{"compound": "La2Fe3Co", "space_group": "R-3m", "method": "r²SCAN", "closest Fe–Fe contact distance [Å]": 2.65, "NN Fe–Co separation [Å]": 2.67, "NN La–Co separation [Å]": 3.11}
{"compound": "Ag₂SnGeBr₆", "space_group": "R3", "method": "r2SCAN+rVV10", "band center ε_4s − E_VBM of occupied Ge states [eV]": -6.54, "per-atom electron population of the occupied Ge(4p) states": 1.7, "per-atom electron population of the occupied Br(4p) states": 5.4, "band center ε_4p − E_VBM of occupied Br states [eV]": -2.70}